Co<sub>3</sub>SSe<sub>2</sub> in P4/nmm, tetragonal was studied in LDA (remark: doubtful), where its formation energy equals -0.36 eV per atom.
Within PET-OMAD-S (machine-learned potential), Al<sub>2</sub>PAs in P2<sub>1</sub>3, cubic is found to have a formation energy of -0.37 eV per atom.
Within PBE, Sn<sub>4</sub>Mn<sub>8</sub>Nd<sub>3</sub> in P6<sub>3</sub>mc, hexagonal is found to have a formation energy of -0.15 eV per atom.
Within PBEsol, MnLiPO<sub>4</sub> in R-3, rhombohedral (remark: not the ground state) is found to have a formation energy of -2.09 eV per atom.
BaBC<sub>7</sub> in Amm2, orthorhombic was studied in PET-OMAD-S (machine-learned potential), where its formation energy equals -0.17 eV per atom.
Al<sub>3</sub>Ga<sub>2</sub>InAs<sub>6</sub> in Pm, monoclinic was studied in PET-OMat-S+D3(BJ) (machine-learned potential), where its formation energy equals -0.32 eV per atom.
Within r2SCAN+rVV10, Cu<sub>2</sub>SSe in P-6m2, hexagonal is found to have a formation energy of -0.14 eV per atom.
Al<sub>2</sub>Ga<sub>2</sub>NP<sub>3</sub> in Cm, monoclinic was studied in PBE, where its formation energy equals -0.52 eV per atom.